Simulation summary

With r2SCAN meta-GGA, we obtain for Cd₃HgSe₂S₂ [Amm2, no. 38] a speed of sound (shear waves, polycrystal) of 1.633 km/s and a ΘD (elastic) of 182.1 K.
With PET-OMat-S (machine-learned potential), we obtain for Mg₄Hf₄Sb₃As [Amm2, no. 38] a speed of sound (shear waves, polycrystal) of 2.007 km/s and a ΘD (elastic) of 236.2 K.
With PET-OMat-S (machine-learned potential), we obtain for Ca₃ScNBiSb [C2/c, no. 15] a speed of sound (shear waves, polycrystal) of 2.625 km/s and a ΘD (elastic) of 296.3 K.
Calculations on Cs3RbMg4P4 [I4mm] with PET-OMat-S (machine-learned potential) yield a speed of sound (shear waves, polycrystal) of 2.267 km/s and a ΘD (elastic) of 240.7 K.
With DFT (PBEsol), we obtain for KNaLiRhH6 [F-43m] a speed of sound (shear waves, polycrystal) of 2.971 km/s and a ΘD (elastic) of 447.4 K.
Calculations on cadmium zinc mercury sulfide (Cd₄ZnHgS₆) [Cm, no. 8] with PET-OMAD-S (machine-learned potential) yield a speed of sound (shear waves, polycrystal) of 1.899 km/s and a ΘD (elastic) of 221.3 K.
With PET-OMat-S (machine-learned potential), we obtain for MoCrAs₂P₂ [Cm, no. 8] a speed of sound (shear waves, polycrystal) of 3.706 km/s and a ΘD (elastic) of 496.0 K.
With DFT (PBEsol), we obtain for AgAuSb₂Te₂ [Cm, no. 8] a speed of sound (shear waves, polycrystal) of 1.414 km/s and a ΘD (elastic) of 158.6 K.
With MACE-MPA-0 (machine-learned potential), we obtain for Sc₄Ga₂Ge₃O₁₅ [Cc, no. 9] a speed of sound (shear waves, polycrystal) of 3.705 km/s and a ΘD (elastic) of 531.0 K.
With PET-OMAD-S+D3(BJ) (machine-learned potential), we obtain for Al₄SeS₃Te₂ [Cm, no. 8] a speed of sound (shear waves, polycrystal) of 2.406 km/s and a ΘD (elastic) of 273.9 K.
With MACE-MPA-0 (machine-learned potential), we obtain for MgCu₂SiTeS₃ [Pmn2₁, no. 31] a speed of sound (shear waves, polycrystal) of 2.348 km/s and a ΘD (elastic) of 283.4 K.
With r2SCAN meta-GGA, we obtain for Y6MgZn3Ga2 [Cm] a speed of sound (shear waves, polycrystal) of 2.663 km/s and a ΘD (elastic) of 308.3 K.
With PET-MAD-S 1.6 (machine-learned potential), we obtain for TaNb₃Ru₁₂ intermetallic [Im3̄m, no. 229] a speed of sound (shear waves, polycrystal) of 2.723 km/s and a ΘD (elastic) of 372.8 K.
Calculations on Ir₄CuPd₃ intermetallic [C222, no. 21] with r2SCAN meta-GGA yield a speed of sound (shear waves, polycrystal) of 2.631 km/s and a ΘD (elastic) of 363.0 K.
Calculations on Mg3CdSc6Ag2 [I4mm] with MACE-MPA-0 (machine-learned potential) yield a speed of sound (shear waves, polycrystal) of 2.672 km/s and a ΘD (elastic) of 316.3 K.
With PET-OMat-S (machine-learned potential), we obtain for Cd₂Zn₄S₂TeSe₃ [C2, no. 5] a speed of sound (shear waves, polycrystal) of 2.081 km/s and a ΘD (elastic) of 244.9 K.